Simulation summary

With r²SCAN, we obtain for Ga₂Rh₃Mo (P4/mmm) an Im ε_inter at ħω = 3 eV of 19 and an Im ε_inter at ħω = 5 eV of 8.2.

Calculations on PuIn₂AcTe₄ (P2/m) with r2SCAN+rVV10 yield a magnetization M of 0.00 μB per atom.

With r²SCAN, we obtain for FeCuSe₄ (P2/m) a Cu-3d N(E_F) per eV per Cu atom of 0.29, a Fe-3d N(E_F) per eV per Fe atom of 0.44 and a Se-4p N(E_F) per eV per Se atom of 0.30.

Calculations on Au₄Cu₅Ni (P4/mmm) with r²SCAN yield a compression modulus of 164 GPa.